Calculated properties

According to DFT (r2SCAN), Pbca Hf0.5Zr0.5O2 doped with 6.25% Si on the cation sublattice plus 1.56% uncompensated vacancies on the O sublattice (0 GPa, Hf15Zr15Si2O63 quasirandom supercell, single configuration) (remark: not checked against measurements) has an energy relative to the polar Pca21 phase of 31.2 meV per formula unit.

According to DFT (PBEsol), tetragonal P42/nmc HfO2 with Tm substituting 12.5% of the cation sites and charge-compensating vacancies on 3.12% of the O sites (0 GPa, Hf28Tm4O62 quasirandom supercell, single configuration) (remark: the same calculation in r2SCAN+rVV10 missed its lab check; the tetragonal cell is distorted, and is tetragonal only on average) has an energy relative to the polar Pca21 phase of -10.1 meV per formula unit.

According to DFT (PBEsol), orthorhombic antipolar ZrO2 (space group No. 61, Pbca) containing barium on 6.25% and tungsten on 6.25% of its cation sites (0 GPa, Zr28Ba2W2O64 quasirandom supercell, single configuration) (remark: not checked against measurements) has an energy relative to the polar Pca21 phase of -8.5 meV per formula unit.

At the DFT (PBEsol) level, Ho-doped monoclinic Hf0.5Zr0.5O2 (P21/c) with Ho on 18.8% of cation sites and charge-compensating vacancies on 4.69% of O sites (0 GPa, Hf13Zr13Ho6O61 quasirandom supercell, single configuration) (remark: not checked against measurements; the polar phase is strongly distorted; a more distorted form of the stress-free polar phase is lower) shows an energy relative to the polar Pca21 phase of -21.8 meV per formula unit.

According to DFT (LDA), the P21/c monoclinic phase of HfO2 with Mg dopants on 3.12% of cation sites and W co-dopants on 3.12% (0 GPa, Hf30MgWO64 quasirandom supercell, single configuration) (remark: not checked against measurements) has an energy relative to the polar Pca21 phase of -47.9 meV per formula unit.

According to DFT (LDA), the P21/c monoclinic phase of HfO2 with Si dopants on 6.25% of cation sites and Ti co-dopants on 6.25% (0 GPa, Hf28Si2Ti2O64 quasirandom supercell, single configuration) (remark: not checked against measurements; the polar phase is strongly distorted; a more distorted form of the stress-free monoclinic phase is lower) has an energy relative to the polar Pca21 phase of -45.4 meV per formula unit.

At the DFT (LDA) level, orthorhombic antipolar ZrO2 (space group No. 61, Pbca) containing magnesium on 6.25% and tantalum on 12.5% of its cation sites (0 GPa, Zr26Ta4Mg2O64 quasirandom supercell, single configuration) (remark: not checked against measurements) shows an energy relative to the polar Pca21 phase of -8.4 meV per formula unit.

At the HSE06 on r2SCAN+rVV10 geometries level, monoclinic HfO2 of space group P21/c doped with Sc at a 3.12% cation-site fraction and H at a 1.56% anion-site fraction (0 GPa, Hf31ScO63H quasirandom supercell, single configuration) (remark: not checked against measurements) shows an energy relative to the polar Pca21 phase of -71.6 meV per formula unit.

At the r2SCAN+rVV10 level, HfO2 in the tetragonal P42/nmc phase with 3.12% silicon and 3.12% titanium substitution on the cation sublattice (0 GPa, Hf30SiTiO64 quasirandom supercell, single configuration) (remark: this method missed its lab check; the tetragonal cell is distorted, and is tetragonal only on average) shows an energy relative to the polar Pca21 phase of 15.0 meV per formula unit.

At the DFT (PBEsol) level, ZrO2 in the tetragonal P42/nmc phase with 3.12% aluminum and 3.12% vanadium substitution on the cation sublattice (0 GPa, Zr30AlVO64 quasirandom supercell, single configuration) (remark: the same calculation in r2SCAN+rVV10 missed its lab check) shows an energy relative to the polar Pca21 phase of -5.0 meV per formula unit.

According to HSE06 on r2SCAN+rVV10 geometries, antipolar orthorhombic (Pbca) Hf0.5Zr0.5O2 with N on 1.56% of the anion sites and F on 1.56% of the anion sites (stress-free, one quasi-random Hf16Zr16O62NF cell) (remark: not checked against measurements) has an energy relative to the polar Pca21 phase of -10.0 meV per formula unit.

According to DFT (PBEsol), m-phase HfO2 (P21/c), La dopant at 6.25% of cation sites, O vacancies at 1.56% (charge-compensating) and 1.56% (uncompensated) of O sites (0 GPa, Hf30La2O62 quasirandom supercell, single configuration) (remark: not checked against measurements) has an energy relative to the polar Pca21 phase of -31.5 meV per formula unit.

At the HSE06 on r2SCAN+rVV10 geometries level, tetragonal (P42/nmc) HfO2 with Sc on 6.25% of the cation sites and H on 3.12% of the anion sites (stress-free, one quasi-random Hf30Sc2O62H2 cell) (remark: the same calculation in r2SCAN+rVV10 missed its lab check) shows an energy relative to the polar Pca21 phase of 65.9 meV per formula unit.

According to HSE06 on r2SCAN+rVV10 geometries, Hf0.5Zr0.5O2 in the tetragonal P42/nmc phase with 6.25% lanthanum and 3.12% tungsten substitution on the cation sublattice (0 GPa, Zr15Hf14La2WO64 quasirandom supercell, single configuration) (remark: the same calculation in r2SCAN+rVV10 missed its lab check) has an energy relative to the polar Pca21 phase of 16.3 meV per formula unit.

At the HSE06 on r2SCAN+rVV10 geometries level, non-polar orthorhombic (Pbcn) HfO2 with Eu on 6.25% of the cation sites and compensating vacancies on 1.56% of the O sites (stress-free, one quasi-random Hf30Eu2O63 cell) (remark: not checked against measurements) shows an energy relative to the polar Pca21 phase of 28.3 meV per formula unit.